First-principles data

NaNO2 in Imm2, (010) surface, 10.8 Å film; r2SCAN; surface energy per unit area: 0.45 J/m^2